Crystal & Functional & Remark & Relative energy of substitutional Hf, referenced to the most stable Hf state there [eV] & Energy difference between the substitutional Hf–vacancy pair on Cu sites and the most stable state of Hf there [eV] & Energy of the Hf interstitial/interstitialcy relative to the lowest-energy Hf configuration there [eV] \\
\hline
GB diffusion of Hf in the Σ5 (310)[001] symmetric tilt GB of fcc Cu & r²SCAN & this method missed its lab check & 0.00 & 0.66 & 0.26 \\